Simulation summary

Calculations on La2SiP in No. 63 with HSE yield a ρ_calc of 5.17 g/cm3 and a formation energy with respect to competing phases of 4 meV/atom.